SrPbTi2O6 (P4/mmm), +2% biaxial strain in the (001) plane by DFT (PBE) -> energy difference ΔE with respect to the unstrained lattice 9.373 meV atom⁻¹, mean in-plane stress (negative in compression) 5.885 GPa
rhombohedral Al$_2$O$_3$ (R3m, no. 160), +0.8% uniaxial strain parallel to [0001] by rigid-ion Morse (force field) -> energy difference ΔE with respect to the unstrained lattice 0.506 meV atom⁻¹, uniaxial tensile stress (negative in compression) 2.401 GPa
monoclinic NbBr$_4$ (C2/m, no. 12), (100) in-plane biaxial strain of +3% by rev-vdW-DF2 -> energy difference ΔE with respect to the unstrained lattice 6.160 meV atom⁻¹, mean in-plane stress (negative in compression) 1.127 GPa
rhombohedral VTiCN (R3m, no. 160), [0001] axis strained by +2.4%, remaining dimensions unchanged by GFN1-xTB (tight binding) -> energy difference ΔE with respect to the unstrained lattice 5.560 meV atom⁻¹, uniaxial tensile stress (negative in compression) 7.968 GPa
monoclinic SnGeSi$_{10}$ (Cm, no. 8), -3.6% (010) biaxial strain, out-of-plane dimension fixed by DFT (PBE) (remark: doubtful) -> energy difference ΔE with respect to the unstrained lattice 38.60 meV atom⁻¹
tetragonal Hf$_2$ZrNb$_2$N$_5$ (I4mm, no. 107), (100) in-plane biaxial strain of -0.8% by PET-MAD-S 1.6 (machine-learned potential) -> energy difference ΔE with respect to the unstrained lattice 1.815 meV atom⁻¹, mean in-plane stress (negative in compression) -3.252 GPa
cubic Al$_4$PAs$_3$ (P$\bar{4}$3m, no. 215), +1% uniaxial strain parallel to [001] by DFT (PBEsol) -> energy difference ΔE with respect to the unstrained lattice 0.507 meV atom⁻¹, uniaxial tensile stress (negative in compression) 0.760 GPa
B2 WMo, (001) in-plane biaxial strain of +0.75% by EAM (force field) -> energy difference ΔE with respect to the unstrained lattice 2.969 meV atom⁻¹, mean in-plane stress (negative in compression) 3.970 GPa
tetragonal CaSe$_2$ (I4/mmm, no. 139), +3% uniaxial strain parallel to [001] by PBEsol+D3 -> energy difference ΔE with respect to the unstrained lattice 3.218 meV atom⁻¹, uniaxial tensile stress (negative in compression) 1.362 GPa
orthorhombic ScGaB$_2$N$_4$ (Amm2, no. 38), +1% uniaxial strain parallel to [010] by DFT (PBEsol) -> energy difference ΔE with respect to the unstrained lattice 0.878 meV atom⁻¹, uniaxial tensile stress (negative in compression) 3.337 GPa
orthorhombic Sb$_2$WO$_6$ (Aea2, no. 41), (010) in-plane biaxial strain of +1.5% by DFT (PBEsol) -> energy difference ΔE with respect to the unstrained lattice 1.720 meV atom⁻¹, mean in-plane stress (negative in compression) 1.304 GPa
monoclinic RbTaO$_3$ (C2/m, no. 12), +2.4% uniaxial strain parallel to [010] by PET-OMAD-S (machine-learned potential) -> energy difference ΔE with respect to the unstrained lattice 3.511 meV atom⁻¹, uniaxial tensile stress (negative in compression) 2.868 GPa